Simulation summary

Tl4ZrTe4 (C2/m), (110) surface, 8.1 Å film
functional: LDA
remark: doubtful: it includes the strain energy of another functional's geometry
surface energy: 0.4 J/m²

(110) Ta2WMn surface (P4/mmm), film thickness 6.6 Å
functional: TASK
remark: doubtful
E_vac − E_F: 4.4 eV

wurtz-stannite Cu2HgSiS4, C substituting for S (site 1 of 3), 1 of 16 replaced
functional: PBEsol
energy of substitution: 3.7 eV

Mo10Si5P (C2), neutral Si vacancy (next to 8 Mo and 2 P), 32-atom cell, from the pure elements
functional: WC
remark: doubtful: it includes the strain energy of another functional's geometry
formation energy: 1.6 eV

HfZrSSe3 (Cm), isolated sheet, layer count 2
functional: rVV10
energy of cleavage: 0.4 J/m²

WMo3S6Se2 (Imm2), neutral S on the Se site, 24-atom supercell, referenced to the pure elements
functional: r2SCAN
remark: doubtful: it includes the strain energy of another functional's geometry
formation energy: -0.5 eV

Ca4Bi4O8ICl3 (Cm)
functional: MACE-MPA-0 (machine-learned potential)
atomic volume: 21 Å3/atom

Pd14CuBi (Amm2), neutral Pd vacancy defect (site 3 of 7), 32-atom supercell
functional: r2SCAN
density of states within about 0.4 eV of the Fermi energy: 1.257 states/eV per atom

U3O8 (Cmmm)
functional: r2SCAN
E_f: -3.4 eV/atom
observed: U3O8 (orthorhombic, Amm2): formation enthalpy -3574.8 kJ/mol, or -3.3682 eV/atom (298 K)

Sc6Ir3RhSn2 (I4mm)
functional: r2SCAN
atomic volume: 19 Å3/atom

(10-10) Sc2ZrN3 surface (P-3m1), film thickness 5.5 Å
functional: HSE06
computed energy gap: 0.0 eV

4H(a)-TaSe2, Bi substituting for Se (site 3 of 4), 1 of 24 replaced
functional: rVV10
energy of substitution: 2.1 eV

Ag2CuAl2 (Imm2), neutral Cu-on-Ag antisite (next to 6 Ag, 2 Al and 4 Cu), 35-atom cell, from the pure elements
functional: BEEF-vdW
remark: doubtful: it includes the strain energy of another functional's geometry
formation energy: -0.1 eV

Ag4In4TeSe7 (P1)
functional: r2SCAN
atomic volume: 29 Å3/atom

Ca2CdO3 (P-3m1), Cl substituting for O (next to 3 Ca and 3 Cd), 1 in 12
functional: AM05
remark: doubtful: the moment doesn't fit the electron count, so bands are partly filled on this k-mesh
net μ_spin per cell: 0.556 Bohr magnetons
largest local spin magnetic moment μ_spin: 0.066 Bohr magnetons

(100) NbWGe2Si2 surface (C2/m), film thickness 8.1 Å
functional: r2SCAN
density of states within about 0.2 eV of the Fermi energy: 0.516 states/eV per atom